Calculated properties

Formula & Space group & Case & Method & Magnetic moment per atom [μB/atom] & measured \\
\hline
W2CoAl5 & P4/mmm & - & AM05 & 0.20 & - \\
CrI2 & P21 & +4.5% biaxial strain in the (010) plane & hybrid DFT (HSE06) & 0.00 & - \\
CuZn3O4 & P3m1 & - & DFT (PBEsol) & 0.04 & - \\
HfTi2TaO8 & Pm & - & DFT (PBEsol) & 0.07 & - \\
MnVO3F2 & P21/m & - & PBE+U & 0.57 & - \\
Fe6CoPt & P4/mmm & - & revPBE & 2.28 & - \\
NdMn2Si2 & I4/mmm & +0.75% strain applied along the [110] axis & DFT (PBEsol) & 1.31 & unstrained NdMn2Si2 (ThCr2Si2 type, I4/mmm): saturation moment per atom 1.03 μB (powder, 4.2 K, at 20 kOe, Faraday method) \\
Mo3CrN4 & P2/m & - & DFT (PBE) & 0.02 & - \\